Calculated properties

[G0W0 from HSE06] tetragonal CsPb2Br5 (space group I4/mcm), on the r2SCAN+rVV10 structure: computed least direct gap = 5.24 eV
[HSE06] marcasite-type OsSb₂: computed least direct gap = 1.47 eV